Computed values

When Ba2PbZrO6 [P4/mmm] is calculated with MACE-MPA-0 (machine-learned potential), the Voigt–Reuss–Hill shear modulus is 67.09 GPa, the VRH Young's modulus is 170.6 GPa, the elastic constant C11 is 213.8 GPa, the elastic constant C12 is 89.26 GPa, the elastic constant C13 is 70.42 GPa and the elastic constant C33 is 232.7 GPa.